Simulation summary

We ran DFT-LDA on HfZrSnS₆ (P3m1) (remark: doubtful: it includes the strain energy of another functional's geometry) and found that its formation energy per atom is -1.46 eV/atom.